With MACE-MPA-0 (machine-learned potential), we obtain for Mn4Co5Cu3Al4 (space group P-43m) a formation enthalpy of -0.26 eV per atom.